Task: estimate the WC result for the (11-20) facet of Zr<sub>4</sub>InC<sub>2</sub>S (P-6m2, No. 187) (5.0 Å thick) (remark: doubtful: it includes the strain energy of another functional's geometry).
Answer: surface energy 2.33 J/m2

Q: What does OFR2 give for the (101) facet of LaPd<sub>4</sub>In<sub>2</sub> (I4/mmm, No. 139) (4.4 Å thick) (remark: doubtful: it includes the strain energy of another functional's geometry)?
A: The surface energy is 1.14 J/m2.

Task: estimate the PET-OMAD-S (machine-learned potential) result for the (001) facet of La<sub>2</sub>Rh<sub>2</sub>Zn (C2/c, No. 15) (7.7 Å thick).
Answer: surface energy 1.34 J/m2

Q: What does HSE06 give for the (010) facet of MgHg<sub>2</sub>Te<sub>3</sub> (Imm2, No. 44) (6.9 Å thick)?
A: The surface energy is 0.15 J/m2.

Q: What does PET-OMAD-S (machine-learned potential) give for the (100) facet of Pt<sub>2</sub>SnBi (Pmmn, No. 59) (8.4 Å thick)?
A: The surface energy is 0.95 J/m2.

Task: estimate the PET-OMat-S (machine-learned potential) result for the (110) facet of GdCu (Pm-3m, No. 221) (12.2 Å thick).
Answer: surface energy 0.71 J/m2

Task: estimate the PBEsol result for the (100) facet of Rb<sub>2</sub>PtTe<sub>2</sub> (Immm, No. 71) (6.0 Å thick).
Answer: surface energy 0.67 J/m2

Task: estimate the PET-OMat-S (machine-learned potential) result for the (11-20) facet of RuNi<sub>2</sub>Cu<sub>2</sub> (R-3m, No. 166) (5.1 Å thick).
Answer: surface energy 2.13 J/m2

Task: estimate the HSEsol result for the (110) facet of FeIrCo<sub>4</sub> (Pmmm, No. 47) (8.2 Å thick) (remark: not the ground state; doubtful: it includes the strain energy of another functional's geometry).
Answer: surface energy 2.43 J/m2

Task: estimate the EAM (force field) result for the (100) facet of Fe<sub>4</sub>CoPt<sub>3</sub> (I4/mmm, No. 139) (5.6 Å thick).
Answer: surface energy 2.51 J/m2

Q: What does MACE-MPA-0 (machine-learned potential) give for the (10-10) facet of CaNi<sub>2</sub>Ga (P6<sub>3</sub>/mmc, No. 194) (10.6 Å thick)?
A: The surface energy is 1.41 J/m2.

Task: estimate the MS0 result for the (010) surface of Al5As3Sb2 (Cm) (6.2 Å film) (remark: doubtful: it includes the strain energy of another functional's geometry).
Answer: surface energy 0.81 J/m2

Q: What does PBEsol give for the (110) facet of Sc<sub>6</sub>N<sub>5</sub> (C2/m, No. 12) (13.6 Å thick)?
A: The surface energy is 2.19 J/m2.

Task: estimate the PET-OMat-S (machine-learned potential) result for the (110) facet of Y<sub>3</sub>PdCu<sub>2</sub> (P4/mmm, No. 123) (7.3 Å thick).
Answer: surface energy 0.92 J/m2

Task: estimate the HISS result for the (10-10) surface of K2UF6 (P-62m) (11.3 Å film) (remark: doubtful: it includes the strain energy of another functional's geometry).
Answer: surface energy 0.30 J/m2

Task: estimate the HSE06 result for the (100) surface of KMoPO5Cl (P4/nmm) (12.9 Å film).
Answer: surface energy 0.39 J/m2